Calculated properties

| Crystal | Space group | System | Theory | Near-Fermi-level density of states (DOS, window half-width ≈ 0.2 eV) [states/eV per atom] |
|---|---|---|---|---|
| intermetallic Ta<sub>3</sub>Cr | - | (110)-oriented slab, roughly 9 angstroms thick | DFT-PBEsol | 1.056 |
| tetragonal Sc<sub>5</sub>CN<sub>4</sub>(110) surface | I4/m, tetragonal | thickness t = 10.1 Å | rVV10 | 0.309 |
| delta-Al3Ni2 | P-3m1 | (11-20) surface, 4.0 Å film | hybrid DFT (HSE06) | 0.487 |
| Mg4ScZn5 | P4/mmm | (110) surface, 9.2 Å film | DFT-PBEsol | 0.479 |